Calculated properties

compound	functional	activation barrier relative to the adsorbed reactant [eV]
the reaction Ru(CH3C(O)CHC(CH2)O)* → Ru* + CH3C(O)CHC(CH2)O* on Ru(10-11)	RPBE//rev-vdW-DF2	0.80